Computed values

With r2SCAN with HSE06 band edges, we obtain for SiGe(110) covered by MnSi a Schottky barrier height for electrons of 0.639 eV and a Schottky barrier height for holes of 0.395 eV.